PBEsol on HSE06 geometries gives Cd on Ga's site next to In on Ga's site in wurtzite GaN (space group P63mc) (charge +1, spin 1, about C1 symmetry, nucleus: Ga with 4 N at 1.93 to 1.95 Å, 5.19 Å from the atom with the most spin) an e²qQ/h for ⁶⁹Ga of 8.81 MHz and a spin density integrated over the atom's Voronoi cell of 0.002 electrons.